Calculations on the reaction Al(N(CH3)2)3* → Al(N(CH3)2)2* + N(CH3)2* on Al-terminated RuAl(100) precovered with 3.1 N(CH3)2 per nm² (1.61 nm² of surface per periodic cell) with harmonic transition-state theory on r²SCAN+rVV10//rev-vdW-DF2 (remark: the same calculation in rev-vdW-DF2 missed its lab check on clean surfaces' barriers; the layer rearranges into a higher form than its reference, and a lower one may exist; the search may have missed a lower arrangement of the layer; may be too fast, as any rise to the separated fragments isn't counted) yield a log10(kf/s⁻¹) at 200 °C of 2.9, a log10(kf/s⁻¹) at 300 °C of 4.7 and a log10(kf/s⁻¹) at 400 °C of 5.9. Calculations on the reaction HfCpCl3* + H* → HfCpCl2* + HCl* on Si-terminated HfSi(210) (axes b < c < a) with harmonic transition-state theory on rev-vdW-DF2 (remark: this method missed its lab check on barriers; a reactant or product has no intact minimum) yield a log₁₀(k1/s⁻¹), forward step, per site with θ = 1 for each adsorbed reactant, T = 200 °C of -6.9, a log₁₀(k1/s⁻¹), forward step, per site with θ = 1 for each adsorbed reactant, T = 300 °C of -3.2 and a log₁₀(k1/s⁻¹), forward step, per site with θ = 1 for each adsorbed reactant, T = 400 °C of -0.6.